formula & symmetry & case & theory & remark & result \\
\hline
zinc-blende silicon carbide & - & lithium-on-carbon substitution, 1E20 defects/cm3 of charge +3, Li shifted off its lattice site (interstitial-like, adjacent vacancy), phonon scattering by carriers not included & PBEsol (partly with r2SCAN force constants) + T-matrix and Boltzmann transport & the same calculation in r2SCAN missed its lab check on dopants that give free carriers; may not be converged in the phonon mesh; from a small supercell, whose images affect the defect strongly & lattice thermal conductivity at 300 K with defect scattering from the mass difference only 475 W/mK \\
wurtzite aluminum nitride & P6$_{3}$mc & chlorine-on-nitrogen substitution, defects of charge +2, no scattering by free electrons or holes, mean over crystal directions & r2SCAN + T-matrix and Boltzmann transport & this method missed its lab check on dopants that give free carriers; the defect's scattering is probably a little low & lattice thermal conductivity at 300 K for a defect concentration of 1 × 10¹⁷ cm⁻³ 344 W/mK; κ$_{ph}$ (T = 300 K, n$_{def}$ = 1 × 10¹⁸ cm⁻³) 337 W/mK; lattice thermal conductivity (LTC) with 1 × 10^19 defects/cm^3 at T = 300 K 291 W/mK; phononic thermal conductivity at 300 K with 1 × 10²⁰ defects per cubic centimeter 170 W/mK; lattice thermal conductivity (LTC) with 1 × 10^21 defects/cm^3 at T = 300 K 72.3 W/mK \\
alpha-aluminum oxide & - & barium-on-aluminum substitution, off-centre Ba configuration, q = -1, n$_{def}$ = 1 × 10^20 cm^-3, phonon–electron scattering omitted & r2SCAN + T-matrix and Boltzmann transport & this method missed its lab check on dopants that give free carriers; the defect's scattering is probably a little low & κ$_{L}$ (⊥ c, 300 K) 25.4 W/mK; κ$_{ph}$(300 K) along c 26.4 W/mK \\